At the OFR2 level, Cd-site Fe in CdSe (Fm-3m, cubic) (1/16 substitution) shows an electronic DOS in a window of about ±0.4 eV centered on the Fermi energy of 0.206 states/eV per atom, a spin polarization P close to the Fermi level of -59.55 %, a net spin magnetisation per cell of 4.714 μB and a highest spin magnetic moment among all atomic sites of 3.561 μB. According to r2SCAN+rVV10, Mn-site Zn in IrMn2N (P-6m2, hexagonal) (1/18 substitution) (remark: doubtful: the run may have ended in a false, metastable or unconverged electronic or spin state) has an electronic DOS in a window of about ±0.4 eV centered on the Fermi energy of 0.833 states/eV per atom, a spin polarization P close to the Fermi level of 9.95 %, a net spin magnetisation per cell of 48.38 μB and a highest spin magnetic moment among all atomic sites of 3.440 μB. At the GFN1-xTB (tight binding) level, a neutral native C interstitial in Si5C3 (P3m1, trigonal) (cell size N_atoms = 32) shows an electronic DOS in a window of about ±0.4 eV centered on the Fermi energy of 0.176 states/eV per atom. According to mBEEF, Cd substituting for Sb in LaSn2Sb (P4/mmm) (1 in 8) has an electronic DOS in a window of about ±0.4 eV centered on the Fermi energy of 0.583 states/eV per atom. At the PBEsol level, La6As2SeS3 (C2/m, monoclinic) shows an electronic DOS in a window of about ±0.4 eV centered on the Fermi energy of 0.458 states/eV per atom. According to LDA, Ga-site Sn (9-fold site) in Ga4Co2Hf3 (P-6, hexagonal) (25% Sn-doped) has an electronic DOS in a window of about ±0.4 eV centered on the Fermi energy of 0.394 states/eV per atom. At the r2SCAN+SOC level, a neutral Ta vacancy defect (site 2 of 2) in Ti2WTa3C6 (P-1, triclinic) (cell size N_atoms = 24) shows an electronic DOS in a window of about ±0.4 eV centered on the Fermi energy of 0.262 states/eV per atom. At the r²SCAN level, a neutral As vacancy defect (next to 3 Ni) in CuNiSr2As2 (P-6m2, hexagonal) (cell size N_atoms = 24) (remark: doubtful) shows an electronic DOS in a window of about ±0.4 eV centered on the Fermi energy of 0.426 states/eV per atom. At the HSE03 level, Si substituting for C in Ti2AlC MAX phase (P63/mmc) (1 in 8) shows an electronic DOS in a window of about ±0.4 eV centered on the Fermi energy of 0.332 states/eV per atom. According to r2SCAN+D3(BJ), neutral Ru on the Zn site in Sn4ZnRu (I4/mcm, tetragonal) (cell size N_atoms = 24) has an electronic DOS in a window of about ±0.4 eV centered on the Fermi energy of 0.293 states/eV per atom. According to HSE06, La-site Sr in In3CuPt2La3 (P31m, trigonal) (1/9 substitution) has an electronic DOS in a window of about ±0.4 eV centered on the Fermi energy of 0.463 states/eV per atom. At the r²SCAN level, Sc-site Mg (11-fold site) in AuIr2Sc4 (R-3m, rhombohedral) (1/16 substitution) shows an electronic DOS in a window of about ±0.4 eV centered on the Fermi energy of 0.532 states/eV per atom. At the r2SCAN+SOC level, Pd-site Ag (site 2 of 3) in Al6AuPd5 (P2/m, monoclinic) (1/20 substitution) shows an electronic DOS in a window of about ±0.4 eV centered on the Fermi energy of 0.263 states/eV per atom. According to r²SCAN, Cu-site Be in auricupride (Cu3Au) (1/24 substitution) (remark: doubtful) has an electronic DOS in a window of about ±0.4 eV centered on the Fermi energy of 0.291 states/eV per atom. According to PBEsol, Ga-site Ge (4-fold site) in Ga4CoCa (Cmcm, orthorhombic) (3.12% Ge-doped) has an electronic DOS in a window of about ±0.4 eV centered on the Fermi energy of 0.496 states/eV per atom. According to HSE06, Zn substituting for Si in Nb5Si2P (Fmmm) (1 in 8) has an electronic DOS in a window of about ±0.4 eV centered on the Fermi energy of 0.373 states/eV per atom. According to WC, δ′-Ti2N (I4_1/amd, tetragonal) has an electronic DOS in a window of about ±0.4 eV centered on the Fermi energy of 0.486 states/eV per atom. At the r2SCAN+rVV10 level, a neutral Al-on-Mo antisite in MoCuAl2 (Cmmm) (32-atom cell) shows an electronic DOS in a window of about ±0.4 eV centered on the Fermi energy of 0.361 states/eV per atom. At the r2SCAN+SOC level, In substituting for Sn in Pt7Sn (Fm-3m) (1 in 4) shows an electronic DOS in a window of about ±0.4 eV centered on the Fermi energy of 0.926 states/eV per atom. According to HSE06, Au11AgNb4 (Fmm2, orthorhombic) (near configuration) has an electronic DOS in a window of about ±0.4 eV centered on the Fermi energy of 0.458 states/eV per atom. At the HSE06 level, S substituting for C in Zr3AlC2 MAX phase (P63/mmc) (1 in 12) shows an electronic DOS in a window of about ±0.4 eV centered on the Fermi energy of 0.236 states/eV per atom. According to r2SCAN+SOC, a neutral Ir vacancy defect (next to 12 Ir) in Ir7Nb (Fm-3m, cubic) (cell size N_atoms = 32) has an electronic DOS in a window of about ±0.4 eV centered on the Fermi energy of 0.741 states/eV per atom. According to PBEsol, β-MoB (Cmcm) has an electronic DOS in a window of about ±0.4 eV centered on the Fermi energy of 0.433 states/eV per atom. According to r²SCAN, Al (I4/mmm, tetragonal) (remark: doubtful) has an electronic DOS in a window of about ±0.4 eV centered on the Fermi energy of 0.345 states/eV per atom. At the r2SCAN-L level, Y5ZrSb6 (C2/m) shows an electronic DOS in a window of about ±0.4 eV centered on the Fermi energy of 0.285 states/eV per atom. According to PBEsol, CdAg2Cu3 (Cmmm, orthorhombic) has an electronic DOS in a window of about ±0.4 eV centered on the Fermi energy of 0.287 states/eV per atom. According to vdW-DF-C09, neutral Mo on the Se site (site 2 of 5) in a sheet of Mo4NbSSe9 (cell size N_atoms = 30) has an electronic DOS in a window of about ±0.4 eV centered on the Fermi energy of 0.153 states/eV per atom. At the PBEsol level, Co2V13Ti (Cm, monoclinic) (near configuration) shows an electronic DOS in a window of about ±0.4 eV centered on the Fermi energy of 1.329 states/eV per atom. At the r2SCAN+rVV10 level, In-site Au in InCuAgMg (F-43m, cubic) (1/8 substitution) shows an electronic DOS in a window of about ±0.4 eV centered on the Fermi energy of 0.215 states/eV per atom. According to rVV10, As substituting for S (site 2 of 7) in TiSn3S7Te (P3m1) (1 in 21) has an electronic DOS in a window of about ±0.4 eV centered on the Fermi energy of 0.439 states/eV per atom. At the PBEsol level, Ir-site Ag (next to 11 Ir and 1 W) in Ir8W (I4/mmm, tetragonal) (1/24 substitution) shows an electronic DOS in a window of about ±0.4 eV centered on the Fermi energy of 0.795 states/eV per atom. According to GAM, WNbTa2S8 (P3m1, trigonal) has an electronic DOS in a window of about ±0.4 eV centered on the Fermi energy of 0.503 states/eV per atom.